Computed values

| crystal | space group | case | theory | remark | substitution energy E_sub [eV] |
|---|---|---|---|---|---|
| monoclinic Co7 Fe1 Ni4 | Cm | Cu-for-Ni substitution (next to 3 Co, 2 Fe and 7 Ni), 1 out of 12 | PET-OMat-S (machine-learned potential) | - | 0.4 |
| tetragonal ordered AlAs0.2Sb0.8 | I-4 | P-for-Sb substitution, 1 out of 16 | PET-OMat-S (machine-learned potential) | - | -0.7 |
| cubic Cr4 Mo1 Pt1 | F-43m | Fe-for-Cr substitution, 1 out of 16 | optB88-vdW | doubtful | -0.2 |
| monoclinic Au4 Ba3 Cu2 | C2/m | Li-for-Cu substitution, 1 out of 6 | PET-OMat-S (machine-learned potential) | - | -0.4 |
| beta-molybdenum disilicide | - | vanadium-for-Si substitution, 1 out of 18 | r2SCAN+D3(BJ) | - | 1.3 |
| 2H-tantalum diselenide | - | Nb-for-Ta substitution, 1 out of 8 | rVV10 | - | -0.2 |
| cubic Au3 Se4 Ta1 | P-43m | vanadium-for-Ta substitution, 1 out of 4 | MACE-MPA-0 (machine-learned potential) | - | 0.9 |
| B2 YAl | - | Sr-for-Y substitution, 1 out of 16 | PET-OMat-S (machine-learned potential) | - | 1.0 |